Computed values

Crystal	Symmetry	Case	Functional	Density of states within about 0.2 eV of the Fermi level [states/eV per atom]
Ti₂Co₂NiSi₄	P3m1	under biaxial strain of +1.5% in the (11-20) plane	SCAN	0.471